First-principles data

[PET-OMAD-S (machine-learned potential)] orthorhombic-I hafnium dioxide, +2% axial strain along [100] at fixed cross-section: strain energy per atom = 5.143 meV per atom, uniaxial tensile stress (negative in compression) = 7.561 GPa
[vdW-DF-C09] Mn3PdPt2 in P3m1, spin-restricted (remark: doubtful: it includes the strain energy of another functional's geometry): energy referenced to the solution from a ferromagnetic initial guess = 13.27 meV per Mn atom
[evGW0@r2SCAN] HfPtS6Sn in P3m1: theoretical smallest direct gap = 2.418 eV
[DFT-r2SCAN] C2FeO6Pb in R-3m: formation energy per atom = -1.44 eV per atom
[DFT (LDA)] MgPbS2 in Pmmn: mean atomic volume = 22.0 A^3/atom
[DFT-r2SCAN] TiNb4N5 in C2/m, at 6 GPa: d_max from Ti to its first coordination shell = 2.104 Å, change in cell volume = -1.926 %
[DFT-PBEsol] Cu2GeMnSe4 in I-42m: formation energy per atom = -0.24 eV per atom
[DFT-PBEsol] Cu5PO4Te in P4/nmm: formation energy per atom = -0.81 eV per atom
[DFT-HSE06] GaN4ScY2 in Pmm2: mean atomic volume = 12.5 A^3/atom
[PET-OMat-S+D3(BJ) (machine-learned potential)] F6GaH6InN2 in Cm, -1% (001) biaxial strain: mean atomic volume = 10.0 A^3/atom
[SevenNet-0 (machine-learned potential)] Al3Co2Mo in P4/mmm (remark: doubtful: it relaxed to a cell whose proportions differ from the given one's by over 8%): frequency of the lowest Γ-point optical mode (negative values denote imaginary frequencies) = 92.43 cm^-1
[mBEEF] Hg2SSe2Zn in Cmc2_1: CBM effective mass = 0.04 m0